First-principles data

tetragonal barium silver osmium oxide (Ba2AgOsO6) [I4/m] / DFT (r2SCAN) / enthalpy of formation: -1.87 eV/atom
monoclinic intermetallic MgIrGa3 [P21/m] / DFT (r2SCAN) / enthalpy of formation: -0.33 eV/atom
tetragonal intermetallic Sr2Ag4ZnSn3 [P-4m2] / DFT (r2SCAN) / enthalpy of formation: -0.33 eV/atom
monoclinic TiLaSi2O7 [C2] / r2SCAN+U / enthalpy of formation: -3.34 eV/atom